Calculated properties

Pt$_2$SSe$_3$ [Pm], isolated sheet, number of layers: 1 by PBE -> calculated electronic band gap 1.39 eV